Computed values

| compound | case | theory | remark | differential reaction energy per molecule from 3.69 to 5.54 molecules/nm² (negative = favorable) [eV] |
|---|---|---|---|---|
| β-Mo2N, clean (001) surface | ordered monolayer of the amine C18H39N (R-NH2 → RNH2*, R = octadecyl) | rev-vdW-DF2 | not checked against measurements; r2SCAN+rVV10's magnetism here may be an artefact; the uncoated surface has a lower, rebuilt form; a small difference, which magnifies errors | -2.0 |